Computed values

At the SevenNet-l3i5 (machine-learned potential) level, ScLuAl₂O₆ in No. 121 shows a formation energy from the elements of -3.17 eV per atom.
According to DFT (PBEsol), hexagonal tungsten monocarbide in No. 187 (-4.5% biaxial strain in the (0001) plane) has a length of lattice vector a of 2.771 Å, a unit cell dimension c of 2.885 Å, a ρ of 16.95 g cm⁻³, a mean nearest-neighbour (NN) spacing of 2.154 Å, a shortest bond length from W to its first coordination sphere of 2.154 Å and a maximum first-shell bond length around tungsten of 2.154 Å. When unstrained WC (hexagonal, P-6m2) is measured, the density is 15.72 g/cm³. When unstrained WC (δ-WC, hexagonal, P-6m2) is measured, a = 2.906, c = 2.839 Å (298 K).
At the DFT (PBE) level, Sr₂TiNbO₆ in No. 123 shows an electronic density of states near the Fermi level (within about 0.2 eV) of 0.222 states/eV per atom.
According to MACE-MPA-0 (machine-learned potential), Cu2ZnTiS4 in I-42m has an average volume per atom of 19.5 Å³/atom.